Computed values

Formula, Symmetry, Case, Method, Remark, Result
surface reaction CH3C(O)2CHC(CH3)O(ads) → acac(ads) + O(ads) on Ru(0001), -, acac: acetylacetonate, RPBE//rev-vdW-DF2, -, "ETS − EIS, with the adsorbed reactant as initial state 0.23 eV"
V_O with added N near the a-HfO2/a-In2O3 interface, -, 0.0 Å into the amorphous HfO2 from interface 1, HSE06 hybrid DFT, one site in one model; shallow levels aren't counted; includes a wider rearrangement of the stack, stable charge state at the VBM of amorphous In2O3 4 e; stable defect charge for the Fermi level at the bottom of the conduction band of amorphous In2O3 -1 e
amorphous In-Ga-Zn-O (In:Ga:Zn = 1:3:2), -, "O atom (bonded to 2 In, 1 Ga and 1 Zn; 3.88 Å from the defect) at interstitial H (charge -1; as H on metal; nearest metals Zn at 1.6 Å, Ga at 2.2 Å, Zn at 2.7 Å, Ga at 2.9 Å and In at 3.0 Å)", LAK on r2SCAN geometries, such values missed their lab check; a learned potential made the glass; usually not the lowest form at this charge, ¹⁷O quadrupolar coupling constant C_Q 2.62 MHz
barium palladium germanide Ba2Pd5Ge4, Cmce, "r2SCAN structure, axes c < a < b", LAK, -, G/A (ballistic) across (111) 0.298 ×10¹⁵ S/m²
amorphous InGaZnO4 with a low mass density of 4.75 g cm⁻³, -, "In atom (neighbours O at 2.16, 2.20, 2.34, 2.44 and 2.47 Å; nearest metal Ga at 3.06 Å; 2.06 Å from the defect) with the most spin in its sphere at an O vacancy (charge +1; the missing O was bonded to 1 In and 3 Zn; nearest metals In at 2.1 Å, Zn at 2.1 Å, Zn at 2.4 Å, Zn at 3.0 Å and Zn at 3.1 Å)", r2SCAN meta-GGA, a learned potential made the glass; it may ionize in a larger cell; this form is never the stable one in HSE06, s-orbital spin population in the atom's PAW sphere 0.153 electrons; np↑ − np↓ within the atomic PAW sphere 0.048 electrons; d-orbital spin population in the atom's PAW sphere 0.003 electrons
"methylated amorphous SiO2 (a model of SiOCH), with 2.8 Si-CH3 and 1.4 OH per nm²", -, "PCl3 adsorbed, 1.45 nm² cell, gas at 10 Pa", transition-state theory on rev-vdW-DF2//r2SCAN+rVV10, not checked against measurements; one patch of a glass that a learned potential made; the slab may have a lower form, "log10 of the equilibrium fractional coverage by the intact molecule at 250 °C, ignoring reactions -8.3"
free-standing rhombohedral (R3) HfO2(111) slab with 5 cation layers, -, "indexed on a 5.1 × 5.1 × 5.1 Å cell, at -1.5% biaxial strain, bare, faces named by its polarization as cut", LDA on r2SCAN+rVV10 geometries, not checked against measurements, "E_bulk(parent crystal, same strain) − E_bulk(monoclinic P21/c, unstrained) 179.4 meV per cation"
initially clean AlN(10-10) after adsorption of 8.6 F atoms per nm², -, 0.93 nm² cell, HSE06//r2SCAN+rVV10, "a rebuilt layer, which a real surface needn't reach", "E_vac(modified) − E_vac(unmodified), each relative to the potential deep in the slab 1.92 eV"
"N-doped SiGe (F-43m, 3.7×10²⁰ cm⁻³, 1.56% of Si sites substituted)", -, "ordered alloy, periodic array of neutral dopants, at the undoped r2SCAN lattice, no spin-orbit coupling", r2SCAN meta-GGA, not checked against measurements, L-valley energy relative to the conduction band minimum in the undoped host 0.421 eV; dopant-induced change in the L-valley offset from the conduction band edge -0.031 eV
wurtzite-phase Zn0.67Mg0.33O (0001) layer between two grounded N-terminated NbN (111) contacts, -, "8 cation planes thick, ordered alloy with zigzag chains of the rarer cation, rock-salt NbN strained to fit the film, abrupt single-domain model", RPBE on r2SCAN+rVV10 geometries, "the same calculation in r2SCAN+rVV10 missed its lab check; an electrode reconstructed; a band edge is near the Fermi level in r2SCAN+rVV10, so carriers may spill into the film; includes any change in the interface's bonding", electron barrier change ΔΦn upon polarization switching (away from the electrode minus toward it) -0.17 eV
"bare, unpassivated (110) RuAl", -, "C atom (in C11H22HfN3; bonded to H and 2 C, and to Al and Ru of the surface) of reacted HfCp(NMe2)3 (split into C11H22HfN3 (on Al and Ru) and H (on Ru)), coverage 1.00 per nm²", r2SCAN+rVV10, other products may be lower, "carbon–hydrogen bond length 1.13 Å; minimum C–C bond length 1.45 Å; maximum C–C bond length 1.49 Å; adsorbate–substrate bond distance d(C–Al) 2.15 Å; adsorbate–substrate bond distance d(C–Ru) 2.44 Å; height along the surface normal, measured from the adsorbate-free slab's topmost heavy atom 1.7 Å"
F-doped silicon oxide (SiOF) with 7 at.% F (amorphous Si36F8O68 model), -, "reaction Si-F + HBr → Si-Br + HF of one molecule with one Si-F bond, at one 1.58 Å bond picked for a low product, with the attacked Si bonded to 1 F and 3 O, and the leaving F to 1 Si", r2SCAN on r2SCAN+rVV10 geometries, the same calculation in r2SCAN+rVV10 missed its lab check on reaction energies; the glass is a bond-switching model, "net reaction energy (zero at infinitely separated molecule and glass, byproduct evolved as free gas, exothermic negative) 0.63 eV"